Calculations on the KF(100)/La2Si2O7(011) heterojunction with r2SCAN+rVV10 with HSE06 band edges yield a valence-band edge of KF above that of La2Si2O7 of -2.77 eV and a conduction-band edge of KF above that of La2Si2O7 of -1.32 eV.
With a dielectric-dependent hybrid with spin–orbit coupling, we obtain for the interface of β-(In0.125Ga0.875)2O3 with β-Al1.25In0.25Ga0.5O3, coherently strained to (010)-oriented β-(In0.125Ga0.875)2O3 (remark: this method failed a lab check: barrier for holes) a valence-band edge of β-(In0.125Ga0.875)2O3 above that of β-Al1.25In0.25Ga0.5O3 of 0.0886 eV.
With r2SCAN+rVV10, we obtain for Fm-3m Pt(111) on Pmn21 Cu3PSe4(010) a shortest interatomic distance across the interface of 2.41 Å and an interface dipole of 1.04 eV.
Calculations on monolayer α-In2Se3 (octahedral In down) on VTe2 with r2SCAN+rVV10 yield an unrelaxed interfacial cleavage energy of 0.267 J m⁻², a vertical separation dz at the interface of 3.56 Å, a work function Φ of the contact of 4.83 eV and a vacuum level (VL) shift due to the added sheet of -0.876 eV.
Calculations on the SiO2(001) (P4_12_12)/ScTaO4(010) heterojunction with r2SCAN+rVV10 with HSE06 band edges yield a valence-band edge of SiO2 above that of ScTaO4 of -0.480 eV and a conduction-band edge of SiO2 above that of ScTaO4 of 1.28 eV.
Calculations on the interface of In0.25Ga0.75As0.6875Sb0.3125 with InP, coherently strained to (001)-oriented InP with HSE06 with spin–orbit coupling yield a conduction-band edge of InP above that of In0.25Ga0.75As0.6875Sb0.3125 of 0.0877 eV, a valence-band edge of In0.25Ga0.75As0.6875Sb0.3125 above that of InP of 0.747 eV, a theoretical bandgap of In0.25Ga0.75As0.6875Sb0.3125 of 0.550 eV and a theoretical bandgap of InP of 1.38 eV.
Calculations on Hf8CoSi3 (P422) with r2SCAN yield a max. atomic moment of 1.20 μB, a volume magnetization μ0M of 0.00 T, an abs((N_↑ − N_↓)/(N_↑ + N_↓)) at EF of 0.00 % and a ferromagnetic stabilization energy relative to the lowest competing magnetic order of -44 meV per magnetic atom.
Calculations on MgO(100) on SnTe(100) with r2SCAN+rVV10 yield a W_sep of 0.410 J m⁻², a shortest interatomic distance across the interface of 3.09 Å and an interface dipole of -0.399 eV.
Calculations on Fe3Al2Si4(010) on Ti2O3(01-12) with r2SCAN+rVV10 yield a W_sep of 1.71 J m⁻², a shortest interatomic distance across the interface of 1.83 Å and a contact potential of 1.03 eV.
With r2SCAN+rVV10, we obtain for zinc blende BN (partner: Ag(001)) a r2SCAN+rVV10 work of adhesion Wad with Ag(001) of 0.60 J m⁻², a r2SCAN+rVV10 wetting ratio with Ag(001) of 0.23 and an Ag(001) interface energy σ_int from r2SCAN+rVV10 of 3.99 J m⁻².
Calculations on the interface of HgMgSe (43.75% Hg) with HgZnTe (43.75% Hg), coherently strained to (001)-oriented ZnTe with HSE06 with spin–orbit coupling yield a conduction-band edge of Hg0.4375Zn0.5625Te above that of Hg0.4375Mg0.5625Se of 0.451 eV, a valence-band edge of Hg0.4375Mg0.5625Se above that of Hg0.4375Zn0.5625Te of -1.16 eV, a theoretical bandgap of Hg0.4375Mg0.5625Se of 1.54 eV and a theoretical bandgap of Hg0.4375Zn0.5625Te of 0.831 eV.
With r2SCAN+rVV10 with HSE06 band edges, we obtain for the rhombohedral Al2O3(0001)/BaMg2Bi2(0001) heterojunction a valence-band edge of Al2O3 above that of BaMg2Bi2 of -5.07 eV and a conduction-band edge of Al2O3 above that of BaMg2Bi2 of 2.56 eV.
With r2SCAN+rVV10, we obtain for NaBr(110) on Li2Se(110) a W_sep of 0.688 J m⁻², a shortest interatomic distance across the interface of 2.64 Å and an interface dipole of -0.754 eV.
Calculations on Sr in the Cu matrix (T = 700 K) with r2SCAN yield a ΔG_seg (bulk → GB) of -1.95 eV, a lowest site segregation energy ΔE_seg of -2.33 eV and a solute misfit volume of 20.6 Å³.
Calculations on Fm-3m NaBr(100) on Fm-3m PbSe(100) with r2SCAN+rVV10 yield a W_sep of 0.505 J m⁻², a shortest interatomic distance across the interface of 3.03 Å and an interface dipole of -0.449 eV.
With HSE06 with spin–orbit coupling, we obtain for the interface of InGaAs (50% In) with InAlAs (31.25% In), coherently strained to (001)-oriented InP a conduction-band edge of In0.3125Al0.6875As above that of In0.5Ga0.5As of 0.761 eV, a valence-band edge of In0.5Ga0.5As above that of In0.3125Al0.6875As of 0.296 eV, a theoretical bandgap of In0.5Ga0.5As of 0.652 eV and a theoretical bandgap of In0.3125Al0.6875As of 1.71 eV.